At the LAK on r2SCAN geometries level, an O atom (bonded to 2 In and 1 Ga; 3.40 Å from the defect) at interstitial H (charge -1; as H on metal; nearest metals In at 1.8 Å, In at 2.1 Å, Ga at 3.3 Å, Zn at 3.4 Å and In at 3.6 Å) in amorphous multicomponent oxide with In, Ga and Zn cations in a mole ratio of 2:2:1 (remark: such values missed their lab check; a learned potential made the glass; usually not the lowest form at this charge) shows a ¹⁷O QCC (C_Q) of 5.22 MHz.